{"formula": "ZnCu3W2", "sg": "#123", "xc": "PET-OMat-S (machine-learned potential)", "remark": "without LO-TO splitting", "highest phonon wavenumber at q = 0 (without LO–TO splitting) [1/cm]": 228}
{"formula": "InGaAl4P2As4", "sg": "Cm", "xc": "PBEsol", "remark": "without LO-TO splitting", "highest phonon wavenumber at q = 0 (without LO–TO splitting) [1/cm]": 430}